Calculations on a CuAu(101)/CaF₂(111) (fluorite structure) stack with r2SCAN+rVV10 yield a vertical distance across the interface of 2.48 Å.
With DFT-r2SCAN, we obtain for tetragonal ZnNi₁₂Fe₃ (P4/mmm) a volume of 10.9 Å^3/atom.
With r2SCAN+rVV10, we obtain for cubic ZnAl₂O₄(110) on top of tetragonal BaTiO₃(110), coincidence cell 2 a work of interfacial separation of 2.83 J/m², a minimum atom–atom distance between film and substrate of 1.82 Å and an interface dipole barrier of 1.44 eV.
Calculations on trigonal Mg₄Ta₂O₉(0001) deposited on rhombohedral Sb₂Te₃(0001) with r2SCAN+rVV10 with HSE06 band edges yield a valence band offset (Mg₄Ta₂O₉ relative to Sb₂Te₃) of -0.882 eV and a conduction band offset (Mg₄Ta₂O₉ relative to Sb₂Te₃) of 4.79 eV.
Calculations on Fd-3m ZrW2(111) on C2/m MnPS3(001) with r2SCAN+rVV10 with HSE06 band edges (remark: this method failed a lab check: a barrier's change between two metals on one substrate) yield a φ_Bn of 1.35 eV and a φ_Bp of 1.63 eV.
Calculations on hexagonal Mg(0001) on top of hexagonal V₂AlC(0001) with r2SCAN+rVV10 yield a work of interfacial separation of 2.71 J/m², a minimum atom–atom distance between film and substrate of 2.68 Å and a work function of Mg minus that of V₂AlC of -1.02 eV.
With r2SCAN with hybrid band edges, we obtain for an a-Ta₀.₈Zr₀.₂O₂.₄/4H-SiC gate stack (remark: a learned potential made the glass) a VBO (barrier for holes) of 2.04 eV.
With HSE06 with r2SCAN's spin-orbit shift, we obtain for a MoSe₂/In2Se3-up van der Waals heterostructure a computed energy gap of In₂Se₃-up of 1.50 eV and a computed energy gap of MoSe₂ of 1.79 eV.
Calculations on Fm-3m ZrB12(100) on R-3 SbI3(0001) with r2SCAN+rVV10 (remark: this method failed a lab check: work of separation) yield a work of interfacial separation of 0.565 J/m².
With r2SCAN+rVV10 with HSE06 band edges, we obtain for orthorhombic LaAsTe(001) contacted by tetragonal Hf₃Si₂(100) (remark: this method failed a lab check: a barrier's change between two metals on one substrate) a φ_Bn of -0.196 eV and a φ_Bp of 0.651 eV.
With r2SCAN+rVV10 with HSE06 band edges, we obtain for monolayer α-In₂Se₃ (tetrahedral In down) in contact with Pb(111) (remark: this method failed a lab check: a barrier's change between two contacts, against spectra) a φ_Bn of 0.0912 eV and a φ_Bp of 1.45 eV.
With r2SCAN+rVV10 with HSE06 band edges, we obtain for a MoTe₂/PtTeS van der Waals heterostructure (remark: unreliable, as it has next to no gap; this method failed a lab check: barrier for holes) a valence band offset (PtTeS relative to MoTe₂) of -1.02 eV.
Calculations on F-43m CdS(111)A on P63/mmc Li3P(0001) with r2SCAN+rVV10 with HSE06 band edges yield a valence band offset (CdS relative to Li₃P) of -1.44 eV and a conduction band offset (CdS relative to Li₃P) of -0.615 eV.
With r2SCAN+rVV10, we obtain for R3m BaTiO3(11-20) on Pm-3m BaSnO3(100), fit 2 a work of interfacial separation of 1.30 J/m², a minimum atom–atom distance between film and substrate of 2.02 Å and an interface dipole barrier of -0.981 eV.
With r2SCAN+rVV10, we obtain for cubic NbC(100) on top of monoclinic Ca₃WO₆(010), coincidence cell 2 (remark: this method failed a lab check: work of separation) a work of interfacial separation of 1.59 J/m².
Calculations on chalcopyrite BeGeAs₂ with DFT-r2SCAN yield an E_f of -0.24 eV atom⁻¹.
With r2SCAN+rVV10, we obtain for P63/mmc LiO(10-10) on Pnma Sb2Se3(100) a work of interfacial separation of 0.184 J/m², a minimum atom–atom distance between film and substrate of 2.52 Å and an interface dipole barrier of -0.604 eV.
Calculations on cubic SrSe(100) deposited on rhombohedral CuCrO₂(112̄0) with r2SCAN+rVV10 with HSE06 band edges yield a valence band offset (SrSe relative to CuCrO₂) of -0.0464 eV and a conduction band offset (SrSe relative to CuCrO₂) of -0.367 eV.
Calculations on F-43m InP(110) on C2/c Ba2ZnO3(001), fit 3 with r2SCAN+rVV10 with HSE06 band edges yield a valence band offset (InP relative to Ba₂ZnO₃) of 1.46 eV and a conduction band offset (InP relative to Ba₂ZnO₃) of -1.63 eV.
With r2SCAN+rVV10, we obtain for rhombohedral Ni₃S₂(101̄1) on top of hexagonal Ru(101̄0) a work of interfacial separation of 3.04 J/m², a minimum atom–atom distance between film and substrate of 2.32 Å and a work function of Ni₃S₂ minus that of Ru of -0.108 eV.
With r2SCAN+rVV10, we obtain for tetragonal In(001) on top of hexagonal Ru(0001) a work of interfacial separation of 2.91 J/m², a minimum atom–atom distance between film and substrate of 2.70 Å and a work function of In minus that of Ru of -1.12 eV.
Calculations on orthorhombic AgCuS(010) deposited on tetragonal SrTiN₂(001) with r2SCAN+rVV10 with HSE06 band edges yield a valence band offset (AgCuS relative to SrTiN₂) of -0.723 eV and a conduction band offset (AgCuS relative to SrTiN₂) of -1.51 eV.
With r2SCAN+rVV10, we obtain for I41/amd YSi2(103) on C2/m TaAs2(10-1) a work of interfacial separation of 1.19 J/m², a minimum atom–atom distance between film and substrate of 2.35 Å and a work function of YSi₂ minus that of TaAs₂ of -0.706 eV.
With r2SCAN+rVV10, we obtain for rhombohedral Y₂C(101̄4) on top of tetragonal CdSnAs₂(110) a minimum atom–atom distance between film and substrate of 2.02 Å and an interface dipole barrier of -1.71 eV.
With r2SCAN+rVV10 with HSE06 band edges, we obtain for a PtS₂/WS₂ van der Waals heterostructure (remark: this method failed a lab check: barrier for holes) a valence band offset (WS₂ relative to PtS₂) of 1.03 eV.
Calculations on trigonal SrMg₂Bi₂(0001) deposited on tetragonal CuBS₂(103), coincidence cell 4 with r2SCAN+rVV10 with HSE06 band edges yield a valence band offset (SrMg₂Bi₂ relative to CuBS₂) of 1.66 eV and a conduction band offset (SrMg₂Bi₂ relative to CuBS₂) of -0.514 eV.
With r2SCAN+rVV10 with HSE06 band edges, we obtain for orthorhombic Sc₂S₃(001) deposited on cubic Cu₂O(110) a valence band offset (Sc₂S₃ relative to Cu₂O) of -0.577 eV and a conduction band offset (Sc₂S₃ relative to Cu₂O) of -0.597 eV.
Calculations on the TiAl/InP(001) metal-semiconductor junction with r2SCAN with HSE06 band edges (remark: this method failed a lab check: a barrier's change between two contacts on one III–V crystal; this method failed a lab check: a barrier's change between two nitrides or other such compounds on Si or Ge) yield a φ_Bn of 0.150 eV and a φ_Bp of 1.19 eV.
With r2SCAN+rVV10, we obtain for a Ni(111)/AlPO₄(101̄2) (berlinite structure) stack a vertical distance across the interface of 1.81 Å.
With r2SCAN+rVV10, we obtain for cubic Na₂O(111) on top of tetragonal CaMoO₄(112) a work of interfacial separation of 0.408 J/m², a minimum atom–atom distance between film and substrate of 2.41 Å and an interface dipole barrier of -1.09 eV.
With r2SCAN+rVV10 with HSE06 band edges, we obtain for tetragonal MgSb₂O₆(001) deposited on TiO₂(100) (P4₂/mnm), coincidence cell 2 a valence band offset (MgSb₂O₆ relative to TiO₂) of -0.155 eV and a conduction band offset (MgSb₂O₆ relative to TiO₂) of -0.258 eV.
With r2SCAN+rVV10, we obtain for monoclinic In₂Si₂O₇(110) on top of cubic Si(100), coincidence cell 2 a minimum atom–atom distance between film and substrate of 1.68 Å and an interface dipole barrier of -0.103 eV.